First-principles data

orthorhombic ordered Mg₀.₅Hg₀.₅S₀.₇₅Te₀.₂₅ in Cmmm, #65 by DFT (r2SCAN) => formation energy from the elements -0.71 eV per atom
Ti2MoAl5 in Pmm2 by hybrid DFT (HSE06) => formation energy from the elements -0.37 eV per atom
orthorhombic Sc₂CuRh₃Si₄ in C222, #21 by hybrid DFT (HSE06) => formation energy from the elements -1.03 eV per atom
tetragonal Au₅AgSi in P4/mmm, #123 by PET-OMAD-S (machine-learned potential) => formation energy from the elements -0.06 eV per atom